DFT results

* gallium aluminum phosphide Ga7AlP8 (P-4m2): PBEsol+D3(BJ) effective mass of electrons 0.32 m₀
* aluminum gallium nitride AlGa5N6 (P-6m2): PBEsol+D3(BJ) effective mass of electrons 0.17 m₀
* gadolinium orthovanadate (I4_1/amd), +2% (110) biaxial strain: LAK effective mass of electrons 1.16 m₀
* TaSbO5 (I4mm): RPBE effective mass of electrons 0.93 m₀
* cubic calcium titanium trioxide (Pm-3m): r2SCAN effective mass of electrons 0.58 m₀
* ZnCsAs3O6 (R3): r2SCAN effective mass of electrons 0.91 m₀
* Sc4Ga3N7 (C2/m): r2SCAN effective mass of electrons 0.47 m₀
* Al12P6As3BiSb2 (P1): PBEsol (remark: doubtful) effective mass of electrons 0.32 m₀
* cesium thallium trichloride (Fm-3m), -1% (001) biaxial strain: r2SCAN effective mass of electrons 0.30 m₀
* TiSiC2 (P-4m2): r2SCAN effective mass of electrons 0.52 m₀
* lead tin titanium oxide Pb2SnTiO6 (Pmm2): r2SCAN effective mass of electrons 0.65 m₀
* Ge2SSe (Pmn2_1): r2SCAN effective mass of electrons 0.27 m₀
* lanthanum lutetium oxide (P3m1): RPBE (remark: doubtful) effective mass of electrons 1.33 m₀
* ZrHfPbBaO6 (Pmmm): PBEsol (remark: doubtful) effective mass of electrons 0.63 m₀
* GaInS2Te (Imm2): LDA effective mass of electrons 0.23 m₀
* PbHfSiGeO8 (Imm2): WC effective mass of electrons 0.22 m₀
* silicon(IV) oxide (Ima2), -1.6% (001) biaxial strain: PBE effective mass of electrons 1.31 m₀ [measured: SiO2 (amorphous): electron mass 0.5 m_e (film, tunnelling effective mass, thermally grown thin oxide, Fowler-Nordheim tunnelling)]
* cesium rubidium lead iodide Cs2RbPb3I9 (P-3m1): LDA effective mass of electrons 0.12 m₀
* sodium lanthanum yttrium oxide Na2LaYO4 (C2/m), uniaxially strained by -3% along [100]: PBEsol effective mass of electrons 0.46 m₀
* indium aluminum nitride InAl3N4 (Cm), uniaxially strained by +1% along [001]: PBE+D3(BJ) effective mass of electrons 0.24 m₀
* TiGeSi4N8 (F-43m): GFN1-xTB (tight binding) (remark: doubtful) effective mass of electrons 6.49 m₀
* magnesium cadmium zinc oxide Mg2CdZn3O6 (Cm): r2SCAN+D3(BJ) effective mass of electrons 0.25 m₀
* Al4AsSb3 (R3m), +3% biaxial strain in the (0001) plane, other dimensions held: PBEsol (remark: doubtful: the gap is so narrow that the bands may be inverted) effective mass of electrons 0.07 m₀
* moissanite-6H (carborundum), +1% (0001) biaxial strain: PBEsol effective mass of electrons 0.49 m₀ [measured: unstrained SiC (6H, P63mc): electron mass 0.69 m_e]